Simulation summary

According to WC, C5Hf8 (No. 166) has a density of states within about 0.4 eV of the Fermi level of 0.392 states/eV per atom.
At the PBE level, ordered AlP0.8As0.2(100) surface (No. 82) (4.4 Å film) shows a surface energy of 1.08 J/m².
At the LAK level, Al3NiPtTi (No. 38) shows a density of states within about 0.4 eV of the Fermi level of 0.484 states/eV per atom.
According to r²SCAN+rVV10, neutral Va_Ru in CsCl-type RuSi (No. 221) (32-atom cell, Si-rich) (remark: doubtful: it includes the strain energy of another functional's geometry) has a defect formation energy of 0.99 eV.
At the EAM (force field) level, the (100) surface of W4Mo (C2/m) (6.4 Å film) shows a surface energy of 3.10 J/m².
According to PET-OMat-S (machine-learned potential), As2Mg6PSb (No. 42) has an energy of formation of -0.51 eV per atom.
At the LDA level, InNa(110) surface (No. 221) (8.0 Å film) shows a density of states within about 0.2 eV of the Fermi level of 0.665 states/eV per atom.
When bulk HgSe (F-43m) is measured, the band gap is 0.0 eV (zero-gap material). At the HSE06@PBE level, HgSe(10-10) surface (No. 154) (4.9 Å film) shows a calculated band gap of 1.60 eV.
According to PBE, neutral Va_N in C3Hf4N (No. 221) (32-atom cell) has a density of states within about 0.4 eV of the Fermi level of 0.213 states/eV per atom.
According to PBEsol, V2Zr (No. 141) (under -1.2% of biaxial strain in the (001) plane) has a lattice constant a of 5.068 Å and a lattice constant c of 7.438 Å.
According to r2SCAN, ordered Zr0.25Ti0.75Si2 (No. 21) has a density of states within about 0.4 eV of the Fermi level of 0.329 states/eV per atom.
At the PBEsol level, Nb_Ti in Si2TaTi (No. 71) (1 in 8) shows a density of states within about 0.4 eV of the Fermi level of 0.497 states/eV per atom.
In experiments on O2Sn (P42/mnm), the ionisation energy is 7.9 eV. According to HSE06, rutile O2Sn(100) surface (No. 136) (4.8 Å film) has an ionization potential of 9.21 eV.
At the PBE0@PBE level, a film with its surfaces parallel to the (001) planes of GeO2 (about 11 Å thick, with Se for the outermost O) shows an electron affinity of 4.36 eV.
According to PBEsol, Co2Ni(0001) surface (No. 164) (18.0 Å film) has a density of states within about 0.2 eV of the Fermi level of 1.100 states/eV per atom, a spin polarisation near the Fermi level of -71.44 % and a largest spin moment on one atom of 1.731 μB.
According to HSE06, Al4AsP2Sb(11-20) surface (No. 160) (6.1 Å film) (remark: doubtful: the step to a band edge, which was taken from another method's bands, may not hold here) has an ionization potential of 5.55 eV.
According to PBEsol, hcp Lu(0001) surface (16.1 Å film) has a mean distance to the nearest neighbour of 3.314 Å, a distance between the film's outermost nuclei of 13.31 Å and a shortest distance between two atoms of 3.302 Å.
At the r2SCAN level, N_O (6-fold site) in H2NaO2Rb (No. 6) (1 in 12) shows a net spin moment of the cell of 1 μB and a largest spin moment on one atom of 0.618 μB.
At the PBE+D3(BJ) level, neutral Se_S (site 1 of 3) in ordered ZrS1.5Se0.5 (No. 156) (24-atom cell, from the pure elements) shows a defect formation energy of 0.56 eV.
According to PBE+D2, neutral Se_S in MoSSe (No. 187) (under +2% of biaxial strain in the (0001) plane, 24-atom cell, from the pure elements) (remark: doubtful: it includes the strain energy of another functional's geometry) has a defect formation energy of 0.31 eV.
According to SevenNet-0 (machine-learned potential), Al2GaIn2P5(11-20) surface (No. 160) (4.0 Å film) has a surface energy of 0.52 J/m².
According to r²SCAN+D4, In4S2SeTe (No. 8) has a hole mass (harmonic mean over directions) of 0.312 m_e.
According to r2SCAN, ordered Cd0.75Zn0.25O (No. 12) has a volume of 12.2 Å³ per atom.
At the PBE+rVV10L level, N2RuZr(11-20) surface (No. 166) (10.0 Å film) shows a calculated band gap of 0.00 eV.
At the revPBE+D3(BJ) level, neutral Ga_In (site 2 of 4) in AlGaIn4P6 (No. 1) (36-atom cell, from the pure elements) (remark: doubtful: it includes the strain energy of another functional's geometry) shows a defect formation energy of -0.39 eV.
According to rigid-ion Morse (force field), GeO3Zn (No. 15) has a volume of 13.3 Å³ per atom.
According to PBEsol, a (0001) film of Cu2Al3 (about 10 Å thick, with Co for the outermost Al) has a work function of 4.38 eV.
According to rev-vdW-DF2, MoSe8Ta3 (No. 8) has an energy of formation of -0.77 eV per atom.
At the PW91 level, ordered Mg0.5Zn0.5O(100) surface (No. 31) (8.2 Å film) shows an electron affinity of 3.36 eV.
According to PBE, the (100) surface of La2Sb (I4/mmm) (9.1 Å film) has a work function of 2.01 eV.
According to PBE+D3(BJ), a neutral In vacancy (site 2 of 2) in InS (R3m) (28-atom cell) has a mean outward shift of the defect site's first shell of neighbours of -0.764 Å and a largest shift of a host atom of 1.351 Å.
According to LDA, Cd2Hg2MgZn3Se8 (Cm) has a hole mass (harmonic mean over directions) of 0.108 m_e.